First-principles data

trigonal MgLaNi<sub>2</sub>Sn<sub>2</sub> in No. 164 by vdW-DF-cx (remark: doubtful: it includes the strain energy of another functional's geometry) => formation energy -0.45 eV/atom
triclinic ZrICl in No. 1, Cm ordered phase by r2SCAN+D3(BJ) => volume 28.6 Å³/atom
Rh2Al2Si in P-3m1 by HSE06 => computed band gap 0.00 eV
hexagonal Mo<sub>4</sub>AlGeC<sub>2</sub> in No. 187, (10-10) biaxial strain, ε = +2.4% by PBEsol => density of states within about 0.2 eV of the Fermi level 0.601 states/eV per atom, energy relative to the unstrained cell 17.64 meV/atom, mean in-plane stress, positive in tension 8.489 GPa